DFT results

compound & case & functional & remark & La dissolution energy from hexagonal-phase La$_2$O$_3$, with monoclinic HfO$_2$ as by-product [eV per La] & unsigned change in vacuum-level step relative to the undoped film [eV] \\
\hline
slab model of the monoclinic HfO$_2$ (111) surface (P21/c, free-standing, 6 cation layers) & bare, defects per 49 Å²: 2 La on Hf and 1 V_O, dopant position: middle layers & r2SCAN+rVV10 & not checked against measurements & 0.947 & 0.11 \\